Computed values

ordered Sc0.5Al0.5N(11-20) surface [P-6m2], 5.2 Å slab; LDA; average nearest-neighbor distance ⟨dNN⟩ 1.946 Å; vertical distance between the film's topmost and bottommost nuclei 3.658 Å; minimum nearest-neighbour distance 1.847 Å
NaBiS2 [R-3m], (11-20) surface, 8.0 Å film; PBEsol; average nearest-neighbor distance ⟨dNN⟩ 2.621 Å; vertical distance between the film's topmost and bottommost nuclei 5.969 Å; minimum nearest-neighbour distance 2.560 Å
β-tin(001) surface [I4_1/amd], 11.1 Å slab; r2SCAN; average nearest-neighbor distance ⟨dNN⟩ 2.966 Å; vertical distance between the film's topmost and bottommost nuclei 9.190 Å; minimum nearest-neighbour distance 2.940 Å
ordered Sc0.5Ga0.5N(010) surface [Pmc2_1], 17.8 Å slab; PBEsol; average nearest-neighbor distance ⟨dNN⟩ 1.976 Å; vertical distance between the film's topmost and bottommost nuclei 15.61 Å; minimum nearest-neighbour distance 1.934 Å
Rb3Bi(0001) surface [P6_3/mmc], 11.6 Å slab; PBE; average nearest-neighbor distance ⟨dNN⟩ 3.837 Å; vertical distance between the film's topmost and bottommost nuclei 9.669 Å; minimum nearest-neighbour distance 3.775 Å
CrCo(110) surface [P4/mmm], 5.2 Å slab; PBEsol (remark: doubtful); average nearest-neighbor distance ⟨dNN⟩ 2.397 Å; vertical distance between the film's topmost and bottommost nuclei 3.353 Å; minimum nearest-neighbour distance 2.389 Å
AgFeAs(001) surface [P4/nmm], 12.2 Å slab; PBE (remark: doubtful); average nearest-neighbor distance ⟨dNN⟩ 2.485 Å; vertical distance between the film's topmost and bottommost nuclei 10.04 Å; minimum nearest-neighbour distance 2.364 Å
CoGe [Pm-3m], (110) surface, 6.1 Å film; PBEsol; average nearest-neighbor distance ⟨dNN⟩ 2.429 Å; vertical distance between the film's topmost and bottommost nuclei 4.355 Å; minimum nearest-neighbour distance 2.347 Å
Ti5C2N3 [C2/m], (100) surface, 13.1 Å film; PBE; average nearest-neighbor distance ⟨dNN⟩ 2.047 Å; vertical distance between the film's topmost and bottommost nuclei 11.99 Å; minimum nearest-neighbour distance 1.916 Å
rock-salt SrTe [Fm-3m], (110) surface, 4.7 Å film; PBEsol; average nearest-neighbor distance ⟨dNN⟩ 3.139 Å; vertical distance between the film's topmost and bottommost nuclei 2.559 Å; minimum nearest-neighbour distance 3.139 Å
Sc2AlN3(001) surface [Immm], 18.3 Å slab; PBEsol; average nearest-neighbor distance ⟨dNN⟩ 2.095 Å; vertical distance between the film's topmost and bottommost nuclei 16.57 Å; minimum nearest-neighbour distance 1.966 Å
LiSbO2 [P4mm], 2D slab, 4L; rev-vdW-DF2; average nearest-neighbor distance ⟨dNN⟩ 1.995 Å; vertical height h between the lowest and highest atoms 14.26 Å; mean layer spacing 4.262 Å